[TASK] an O vacancy with added N near the interface of amorphous Al2O3 on amorphous InGaZn4O7, 1.0 Å into the amorphous InGaZn4O7 from interface 1 (remark: one site in one model; a metastable level in HSE06; the glass itself may hold the carrier; includes a wider rearrangement of the stack; the same calculation in HSE06 missed its lab check): transition level above valence band of amorphous InGaZn4O7 (+3/+2) = 0.47 eV
[HISS] Zn on Hf's site near the interface of amorphous HfO2 on amorphous InGaZn4O7, 1.1 Å into the amorphous HfO2 from interface 2, at a site bonded to 6 O (remark: one site in one model; a metastable level in HSE06; not converged with the cell's size; the same calculation in HSE06 missed its lab check): transition level above valence band of amorphous InGaZn4O7 (-1/-2) = 1.64 eV